Within DFT (r2SCAN), tetragonal CsRb2PdF5 (P4/mbm) is found to have a mean on-site interatomic force constant (IFC) for Cs of 25 N/m, a mean on-site interatomic force constant (IFC) for Rb of 47 N/m, a mean on-site interatomic force constant (IFC) for Pd of 413 N/m and a mean on-site interatomic force constant (IFC) for F of 94 N/m. Within DFT (r2SCAN), orthorhombic BaSrMgSbAs (Cmc21) (remark: signs depend on the cell's orientation) is found to have a second-order NLO tensor element d32 of -9.51 pm/V, a second-order NLO tensor element d31 of -9.43 pm/V and a second-order NLO tensor element d33 of -1.57 pm/V. trigonal KNiIO6 (P312) (temp. 600 K) was studied in DFT (r2SCAN), where its wavenumber below which vibrational modes carry 50% of the heat current equals 86 cm-1 and its wavenumber below which vibrational modes carry 90% of the heat current equals 318 cm-1. hexagonal Hf5Si3 (P63/mcm) was studied in PBEsol + SOC, where its superconducting Tc for a Coulomb pseudopotential of 0.10 equals 0.00 K and its superconducting Tc for a Coulomb pseudopotential of 0.16 equals 0.00 K. Within DFT (r2SCAN), orthorhombic Pr4O4Se3 (Amm2) is found to have an effective LO phonon energy ħω_LO of 34 meV. Bi4Ti3O12 (Pc) (at 300 K) was studied in DFT (r2SCAN), where its lattice thermal conductivity along the a axis equals 0.89 W/mK, its κL,b equals 1.5 W/mK and its lattice thermal conductivity along the c axis equals 1.6 W/mK. monoclinic Mg2HgSe3 (Cc) was studied in r²SCAN+rVV10 and r²SCAN, where its second-order elastic constant C11 equals 76.3 GPa, its second-order elastic constant C12 equals 40.5 GPa, its second-order elastic constant C13 equals 36.2 GPa, its second-order elastic constant C22 equals 76.8 GPa, its second-order elastic constant C23 equals 36.1 GPa and its second-order elastic constant C33 equals 82.7 GPa. vacancy-ordered double perovskite Cs2TeI6 was studied in r²SCAN + SOC (remark: The undoped crystal's own electrons and holes change the coefficient by 10 μV/K or more up to 10¹⁸ per cm³ at 900 K, and the second set's often at heavier doping and lower temperature too. Those values hang on the gap, and on giving electrons and holes the same relaxation time. r2SCAN usually makes a gap too narrow. HSE06 gives these bands a gap of 1.58 eV), where its carrier concentration n = p in the undoped material at 900 K equals 1e+17 per cm³.